IrB2 (space group Pmmn), (001) surface, 8.0 Å film by HSE12s → D(E) averaged from about 0.2 eV below to about 0.2 eV above EF 0.275 states/eV per atom
CoIr₅ (space group P6̄2m), (101̄0) surface plane, d_slab = 4.0 Å by DFT (r2SCAN) (remark: not the ground state) → D(E) averaged from about 0.2 eV below to about 0.2 eV above EF 1.077 states/eV per atom, electron spin polarization in an energy window around EF -40.63 %, largest local spin magnetic moment μ_spin 2.135 Bohr magnetons
CoGaPtTi, (100) slab, thickness ≈ 10 Å, Al substituted for the outermost Ga by DFT (PBEsol) → D(E) averaged from about 0.2 eV below to about 0.2 eV above EF 0.727 states/eV per atom
ZrCuAl (space group P-62m), (10-10) surface, 11.3 Å film by DFT (PBEsol) → D(E) averaged from about 0.2 eV below to about 0.2 eV above EF 0.804 states/eV per atom
Sc3Au2Cu (space group P4/mmm) by r2SCAN+rVV10+SOC → D(E) averaged from about 0.2 eV below to about 0.2 eV above EF 0.642 states/eV per atom
AgW₃ (space group Immm), (010) surface plane, d_slab = 6.6 Å by DFT (PBEsol) → D(E) averaged from about 0.2 eV below to about 0.2 eV above EF 0.987 states/eV per atom
VMn5Ga4 (space group P4/mmm) by DFT (PBEsol) → D(E) averaged from about 0.2 eV below to about 0.2 eV above EF 0.687 states/eV per atom, electron spin polarization in an energy window around EF -37.43 %, isotropic shear modulus μ (Hill approximation) 63.97 GPa, VRH-averaged elastic modulus E 167.4 GPa, stiffness matrix element C11 275.0 GPa, stiffness matrix element C12 109.7 GPa
Ag4Cu (space group P4/nmm), (101) surface, 11.3 Å film by AM05 → D(E) averaged from about 0.2 eV below to about 0.2 eV above EF 0.264 states/eV per atom
Zr5Ga3, (101) film, about 7 Å thick, with In for the outermost Ga by HSE12s → D(E) averaged from about 0.2 eV below to about 0.2 eV above EF 0.955 states/eV per atom
Co₂Hf₂Zn (space group Immm), (100) surface plane, d_slab = 8.0 Å by mBEEF → D(E) averaged from about 0.2 eV below to about 0.2 eV above EF 0.698 states/eV per atom
IrNiSb₂Sr, (100) slab, thickness ≈ 11 Å, indices referred to the ordered cell by hybrid DFT (HSE06) → D(E) averaged from about 0.2 eV below to about 0.2 eV above EF 0.488 states/eV per atom
Al₃Ga₂Zr, (001) slab, thickness: approx. 12 Å, indexing: ordered cell, substitution: In for outermost Al by DFT (LDA) → D(E) averaged from about 0.2 eV below to about 0.2 eV above EF 0.358 states/eV per atom
RhCoPt2 (space group R-3m) by BEEF-vdW → D(E) averaged from about 0.2 eV below to about 0.2 eV above EF 1.405 states/eV per atom, ⟨vF⟩ 3.361 10⁵ m/s, electron spin polarization in an energy window around EF -13.76 %, largest local spin magnetic moment μ_spin 1.892 Bohr magnetons
CaRuSn (space group P4/nmm), (100) surface plane, d_slab = 6.8 Å by BLYP → D(E) averaged from about 0.2 eV below to about 0.2 eV above EF 0.751 states/eV per atom
B₄FeTa (space group P6/mmm), (112̄0) surface plane, d_slab = 7.7 Å by r2SCAN+rVV10 (remark: doubtful: the cells may be in different spin or electronic states, so their differences needn't come from the stated change) → D(E) averaged from about 0.2 eV below to about 0.2 eV above EF 0.323 states/eV per atom
SrPtAuAl5 (space group Imm2), (100) surface, 6.2 Å film by DFT (r2SCAN) (remark: doubtful) → D(E) averaged from about 0.2 eV below to about 0.2 eV above EF 0.380 states/eV per atom
Sc2ZrN3 (space group Immm) by DFT (r2SCAN) → D(E) averaged from about 0.2 eV below to about 0.2 eV above EF 0.185 states/eV per atom
Al₆CuLa₂Si₄ (space group R3̄m), (101̄1) surface plane, d_slab = 10.8 Å by hybrid DFT (HSE06) → D(E) averaged from about 0.2 eV below to about 0.2 eV above EF 0.262 states/eV per atom
YZrGe (space group I4/mmm) by r2SCAN+SOC → D(E) averaged from about 0.2 eV below to about 0.2 eV above EF 1.070 states/eV per atom
Hf₂IrTa (space group P4/mmm), (110) surface plane, d_slab = 9.2 Å by HSEsol → D(E) averaged from about 0.2 eV below to about 0.2 eV above EF 0.647 states/eV per atom
Ni₂SnY₂ (space group Immm), (010) surface plane, d_slab = 11.1 Å by r2SCAN+rVV10 → D(E) averaged from about 0.2 eV below to about 0.2 eV above EF 0.665 states/eV per atom
CuLa₂NiPd (space group P2₁/m), (010) surface plane, d_slab = 8.3 Å by HSEsol → D(E) averaged from about 0.2 eV below to about 0.2 eV above EF 0.549 states/eV per atom
AuPSr (space group P6̄m2) by DFT (r2SCAN) → D(E) averaged from about 0.2 eV below to about 0.2 eV above EF 0.137 states/eV per atom
B₂CCeRh₂ (space group I4/mmm), (100) surface plane, d_slab = 3.8 Å by BEEF-vdW (remark: doubtful: the average over energy may be far from the value at the Fermi level itself, and can even change the other way) → D(E) averaged from about 0.2 eV below to about 0.2 eV above EF 2.251 states/eV per atom
CeTeCl, (001) film, about 8 Å thick, with Se for the outermost Te by DFT (r2SCAN) → D(E) averaged from about 0.2 eV below to about 0.2 eV above EF 1.805 states/eV per atom, electron spin polarization in an energy window around EF 100 %, largest local spin magnetic moment μ_spin 1.016 Bohr magnetons
MgN₂Ta (space group I4₁/amd), (101) surface plane, d_slab = 7.7 Å by r2SCAN+SOC → D(E) averaged from about 0.2 eV below to about 0.2 eV above EF 0.165 states/eV per atom
LaPd5Ag2 (space group I4/mmm) by DFT (r2SCAN) → D(E) averaged from about 0.2 eV below to about 0.2 eV above EF 0.228 states/eV per atom
Ga₂Pd₂ScY (space group P3̄m1), (112̄0) surface plane, d_slab = 8.8 Å by hybrid DFT (HSE06) → D(E) averaged from about 0.2 eV below to about 0.2 eV above EF 0.554 states/eV per atom
Ag₂Sn (space group I4/mmm), (100) surface plane, d_slab = 5.5 Å by r2SCAN+SOC → D(E) averaged from about 0.2 eV below to about 0.2 eV above EF 0.277 states/eV per atom
AlOTi₃ (space group Cmcm), (110) surface plane, d_slab = 5.8 Å by MS-B86bl → D(E) averaged from about 0.2 eV below to about 0.2 eV above EF 0.952 states/eV per atom
La3RhPt2Sn3 (space group P-62m) by r2SCAN+SOC → D(E) averaged from about 0.2 eV below to about 0.2 eV above EF 0.328 states/eV per atom
AgAl₂Au₂La (space group P3̄m1) by rev-vdW-DF2 → D(E) averaged from about 0.2 eV below to about 0.2 eV above EF 0.515 states/eV per atom